Computed values

r²SCAN predicts that Pr3SiN3Se2 (R-3) has a Vzz(Si) of 1.28 ×10²¹ V/m² and an electric field gradient asymmetry η at the silicon nucleus of 0.77. r²SCAN predicts that BaRhIn (P21/c) has a shear modulus G of 12.4 GPa, a Young modulus of 33.1 GPa, a Poisson's ratio ν of 0.33, a density ρ of 6.67 g/cm^3, a B of 31.1 GPa and a universal anisotropic index of 1.4. r2SCAN+rVV10 gives K3MgIn3Cl8 (R-3m) an electron effective mass mn* (density of states) of 4.5 m_e, an effective density of states for electrons at T = 300 K of 2.4e+20 per cm³, an E_CB2 − E_CB1 of 0.00 eV, a mh of 2.4 m_e, a hole DOS mass mdh of 6.7 m_e and an effective DOS Nv (T = 300 K) of 4.4e+20 per cm³. r²SCAN predicts that Fe4Co2GeSi (P-4m2) has a ΔEf of -0.20 eV atom⁻¹. r2SCAN+rVV10 predicts that Ba4PtI3 (P2/c) has a Fermi-level density of states g(EF) in the presence of SOC of 0.16 per eV per atom. r²SCAN gives Cu6CoGeS8 (F-43m) a ΔEf of -0.38 eV atom⁻¹. r²SCAN predicts that Cu3GeSe2S2 (C2) has a ΔEf of -0.37 eV atom⁻¹. r2SCAN+U predicts that BiScCr2O6 (R3) has a maximum sphere-projected spin moment of 2.43 μB. r2SCAN+rVV10 gives CuScTe2 (P2/m) a bulk modulus of 53 GPa. HSE06 gives ThCuSb (P-6m2) a computed band-gap energy (incl. SOC) of 0.00 eV. r²SCAN predicts that Sc6AuZn3 (P2_1/m) has a 3d orbital population per Sc atom (occupied states) of 2.0, a DOS-weighted average of E − EF over occupied Sc 3d states of -1.37 eV, a 5d orbital population per Au atom (occupied states) of 9.5, a DOS-weighted average of E − EF over occupied Au 5d states of -5.32 eV, a 3d orbital population per Zn atom (occupied states) of 9.9 and a DOS-weighted average of E − EF over occupied Zn 3d states of -7.18 eV. r²SCAN predicts that SrCu3 (P6_3/mmc) has a ΔEf of -0.06 eV atom⁻¹. r²SCAN gives CaYRh4 (F-43m) a distance between nearest rhodium atoms of 2.65 Å, a first-neighbor distance r(Ca–Rh) of 3.11 Å and a first-neighbor distance r(Y–Rh) of 3.11 Å. r2SCAN+U predicts that NaVF4 (P2_1/c) has an E_hull of 0.0 meV atom⁻¹ and a density ρ of 3.24 g/cm^3. r²SCAN predicts that CaCuO2 (P4/mmm) has a first-neighbor distance r(Cu–O) of 1.92 Å and a first-neighbor distance r(Ca–O) of 2.49 Å. r²SCAN gives NaTl2IrF6 (Fm-3m) an effective mass of electrons of 0.56 m_e. r²SCAN predicts that BaSr2Ag2 (P4/mbm) has a computed bandgap of 0.00 eV. r2SCAN+rVV10 predicts that (C2H5N4)(NO3) (Cc) has a 2p orbital population per C atom (occupied states) of 2.5, an occupied C 2p band center relative to the valence band maximum of -5.77 eV, a 1s orbital population per H atom (occupied states) of 0.6, an occupied H 1s band center relative to the valence band maximum of -7.42 eV, a 2p orbital population per O atom (occupied states) of 4.5 and an occupied O 2p band center relative to the valence band maximum of -2.92 eV. r2SCAN+rVV10 predicts that BaCuBiSb (P4/nmm) has a spectral position of the reflectivity minimum of 510 nm and a R at the reflectance dip of 26 %. r2SCAN+rVV10 predicts that Hf3Bi2Te2 (C2/m) has a spectral position of the reflectivity minimum of 610 nm and a R at the reflectance dip of 39 %. r²SCAN gives Sc4CuZn2Ga (R-3m) a ΔEf of -0.44 eV atom⁻¹. r2SCAN shifted to the HSE06 gap predicts that NaSeH (R3m) has a refractive index in the long-wavelength limit of 1.92, an electronic contribution to the dielectric constant of 3.67, a n at 589 nm of 1.99, an optical birefringence (λ → ∞) of 0.030, a birefringence at a wavelength of 589 nm of 0.010 and an Abbe number of 17. r²SCAN predicts that LaMn2GeN (Cmcm) has a 5d orbital population per La atom (occupied states) of 1.8, an occupied La 5d band center relative to the valence band maximum of -3.09 eV, a 4f orbital population per La atom (occupied states) of 0.2, an occupied La 4f band center relative to the valence band maximum of -2.14 eV, a 3d orbital population per Mn atom (occupied states) of 5.5 and an occupied Mn 3d band center relative to the valence band maximum of -3.16 eV. r²SCAN gives tetragonal sodium tantalate (P4/mbm) a Vzz(Na) of 1.07 ×10²¹ V/m², an electric field gradient asymmetry η at the sodium nucleus of 0.43, an abs(CQ) for Na of 2.69 MHz, a frequency of the uppermost Na NQR line of 1.38 MHz, a Vzz(Ta) of 0.56 ×10²¹ V/m² and an electric field gradient asymmetry η at the tantalum nucleus of 0.00.